Crystal, Symmetry, Method, Volume [Å³ per atom]
rhombohedral Zr4C3N, "R-3m, rhombohedral", DFT (r2SCAN), 12.8